DFT results

When CaFe2Ti2(PO4)6 in R3 is calculated with r2SCAN+U, the shortest P–O distance is 1.52 Å, the shortest Ti–O distance is 1.88 Å, the shortest Fe–O distance is 1.91 Å and the shortest Ca–O distance is 2.39 Å.
We ran HSE06 hybrid DFT on CuAl2O4 in I41/amd and found that its calculated E_gap is 3.05 eV.
We ran r2SCAN+U on Bi₂ScCrO₆ in P2₁/c, No. 14 and found that its C11 is 273 GPa, its C12 is 147 GPa, its C13 is 123 GPa, its C22 is 261 GPa, its C23 is 117 GPa and its C33 is 294 GPa.
When Li₃Sc₃RhO₈ in R3̄m, No. 166 is calculated with r2SCAN meta-GGA, the E(VB) − E(VB−1) in the spin channel of the valence-band maximum is 0.03 eV.